DFT results

| crystal | space group | system | theory | remark | result |
|---|---|---|---|---|---|
| monoclinic hafnium dioxide | - | Nb at the Hf position complexed with Sc at the Hf position (Nb_Hf–Sc_Hf), charge +1, spin 1/2, about C1 symmetry, nucleus: Hf with 7 O at 2.03 to 2.23 Å, 2.15 Å from the atom with the most spin | r2SCAN on HSE06 geometries | - | atomic spin population (Voronoi partitioning) -0.013 electrons |
| α-aluminium oxide | No. 167 | C at the Al position complexed with Hf at the Al position (C_Al–Hf_Al), charge +1, spin 1/2, about C3 symmetry, nucleus: Hf with 6 O at 1.99 to 2.08 Å, part of the defect, 3.09 Å from the atom with the most spin | r2SCAN on HSE06 geometries | this charge is never the stable one | atomic spin population (Voronoi partitioning) 0.004 electrons |
| 4H-carborundum | - | Cl at the C position complexed with P at the C position (Cl_C–P_C), 4H polytype, charge -1, spin 1/2, on the hexagonal site of C and the quasi-cubic site of C, about C1 symmetry, nucleus: C with 4 Si at 1.83 to 1.89 Å, 1.83 Å from the atom with the most spin | r2SCAN on HSE06 geometries | probably depends on the cell's size | atomic spin population (Voronoi partitioning) 0.028 electrons |
| cubic diamond (carbon) | - | substitutional Ag (Ag_C), charge +1, spin 1, about C3v symmetry, nucleus: Ag with 12 C at 1.89 to 2.59 Å, part of the defect, 1.89 Å from the atom with the most spin | PBEsol on HSE06 geometries | - | atomic spin population (Voronoi partitioning) 0.315 electrons |
| c-elemental silicon | - | substitutional Ga complexed with substitutional S (Ga_Si–S_Si), charge 0, spin 1/2, about C3v symmetry, nucleus: Si with 4 Si at 2.36 to 2.37 Å, 5.88 Å from the atom with the most spin, mean of 6 alike | PBEsol on HSE06 geometries | probably depends on the cell's size | atomic spin population (Voronoi partitioning) 0.008 electrons |
| cassiterite (stannic oxide) | - | Sc at the Sn position (Sc_Sn), charge 0, spin 1/2, about Cs symmetry, nucleus: Sc with 6 O at 2.02 to 2.26 Å, part of the defect, 2.26 Å from the atom with the most spin | PBEsol on HSE06 geometries | - | atomic spin population (Voronoi partitioning) -0.009 electrons |
| diamond-cubic Ge | Fd-3m | vacancy of Ge next to interstitial H, at the measured lattice, charge 0, spin 1/2, about Cs symmetry, nucleus: Ge with 3 Ge at 2.46 to 2.55 Å and 1 H at 2.72 Å, 3.57 Å from the atom with the most spin, mean of 2 alike | DD-PBE0 on HSE06 geometries | probably depends on the cell's size; sensitive to the k-mesh | atomic spin population (Voronoi partitioning) 0.041 electrons |
| hafnium orthosilicate | No. 141 | Al at the Si position complexed with a Si antisite on the Hf site (Al_Si–Si_Hf), charge 0, spin 1/2, about C1 symmetry, nucleus: Si with 6 O at 1.78 to 1.93 Å and 1 Si at 2.62 Å, part of the defect, 1.78 Å from the atom with the most spin | r2SCAN on HSE06 geometries | a lower, rearranged state exists | atomic spin population (Voronoi partitioning) -0.007 electrons |
| monoclinic ZrO2 | P21/c | Cl on O's site next to Ta on Zr's site, charge +1, spin 1/2, on the O site with 3 Zr at a mean 2.09 Å, about C1 symmetry, nucleus: Ta with 6 O at 2.03 to 2.20 Å and 1 Cl at 2.37 Å, part of the defect and with the most spin | DD-PBE0 on HSE06 geometries | - | atomic spin population (Voronoi partitioning) 0.621 electrons |
| zinc-blende GaAs | F-43m | W on Ga's site, charge 0, spin 1/2, about D2d symmetry, nucleus: Ga with 4 As at 2.45 to 2.46 Å, 8.02 Å from the atom with the most spin, mean of 4 alike | hybrid DFT (HSE06) | the ground state is unsure | atomic spin population (Voronoi partitioning) 0.002 electrons; p-orbital spin population in the atom's PAW sphere 0.001 electrons |
| alpha-quartz silicon dioxide | No. 154 | S at the O position complexed with Sn at the Si position (S_O–Sn_Si), charge +1, spin 1/2, about C1 symmetry, nucleus: Sn with 3 O at 1.88 to 1.91 Å and 1 S at 2.45 Å, part of the defect, 2.45 Å from the atom with the most spin | r2SCAN on HSE06 geometries | - | atomic spin population (Voronoi partitioning) -0.007 electrons |
| hexagonal lanthanum(III) oxide | - | Co at the La position (Co_La), charge +3, spin 5/2, about Cs symmetry, nucleus: La with 7 O at 2.32 to 2.75 Å, 3.4 Å from the atom with the most spin, mean of 2 alike | PBEsol on HSE06 geometries | a lower, rearranged state exists; not a gapped ground state in this method | atomic spin population (Voronoi partitioning) 0.006 electrons |
| ordered Hf0.5Zr0.5O2 | No. 7 | F at the O position complexed with F at the O position (F_O–F_O), polar orthorhombic phase, Hf and Zr in alternate (001) planes, charge -1, spin 1/2, on the O site with 1 Hf and 2 Zr at a mean 2.11 Å and the O site with 1 Hf and 2 Zr at a mean 2.11 Å, about C1 symmetry, nucleus: Zr with 6 O at 2.09 to 2.55 Å and 1 F at 2.14 Å, 3.31 Å from the atom with the most spin | PBEsol on HSE06 geometries | this charge is never the stable one | atomic spin population (Voronoi partitioning) 0.199 electrons |
| wurtzite GaN | P63mc | Be on Ga's site next to P on N's site, charge 0, spin 1/2, about Cs symmetry, nucleus: P with 3 Ga at 2.24 to 2.25 Å and 1 Be at 2.25 Å, part of the defect and with the most spin | hybrid DFT (HSE06) | - | atomic spin population (Voronoi partitioning) 0.479 electrons; s-orbital spin population in the atom's PAW sphere 0.018 electrons; p-orbital spin population in the atom's PAW sphere 0.303 electrons |
| monoclinic gallia | - | Li at the Ga position complexed with Sn at the Ga position (Li_Ga–Sn_Ga), charge +1, spin 1, on the Ga site with 4 O at a mean 1.84 Å and the Ga site with 6 O at a mean 2.00 Å, about Cs symmetry, nucleus: Ga with 4 O at 1.81 to 1.89 Å, 1.89 Å from the atom with the most spin, mean of 2 alike | DD-PBE0 on HSE06 geometries | - | atomic spin population (Voronoi partitioning) -0.006 electrons |
| beta-trisilicon tetranitride | No. 176 | Ge at the Si position complexed with Hf at the Si position (Ge_Si–Hf_Si), charge -1, spin 1/2, about C1 symmetry, nucleus: Hf with 5 N at 2.00 to 2.66 Å, part of the defect and with the most spin | DD-PBE0 on HSE06 geometries | this charge is never the stable one | atomic spin population (Voronoi partitioning) 0.376 electrons |
| c-boron nitride | - | Si at the B position complexed with Si at the B position (Si_B–Si_B), charge +1, spin 1/2, about C2v symmetry, nucleus: Si with 4 N at 1.70 to 1.73 Å, part of the defect and with the most spin, mean of 2 alike | DD-PBE0 on HSE06 geometries | - | atomic spin population (Voronoi partitioning) 0.214 electrons |